Computed values

MoOCl₄(ads) on bare cubic-phase TaN(100), distorted (adsorbed without dissociation, 0.65/nm²) was studied in r2SCAN+rVV10 (remark: this method missed its lab check; partly dissociated, with a bond stretched by over 18%; the thin slab distorts; the surface is metastable, as it has a lower form; at best metastable, as a reacted form is lower in r2SCAN+rVV10), where its adsorption energy (negative if bound) equals -7.55 eV.